DFT results

When SmMgTl in P-62m, No. 189 is calculated with DFT-r2SCAN (remark: 4f moments left out), the net spin moment is 0.00 μB per atom.